## amorphous form of InGaZnO₄, O atom (bonded to 1 Ga and 2 Zn; 3.00 Å from the defect) at an O vacancy holding one H (charge +1; as H on metal; the missing O was bonded to 1 In, 1 Ga and 1 Zn; nearest metals Ga at 1.8 Å, Zn at 2.1 Å, In at 2.4 Å, Zn at 3.0 Å and Ga at 3.5 Å)
r2SCAN meta-GGA results
remark: such values missed their lab check; a learned potential made the glass; includes a lasting rearrangement of the glass
quadrupole coupling C_Q of ¹⁷O: 4.64 MHz
field-gradient asymmetry η: 0.66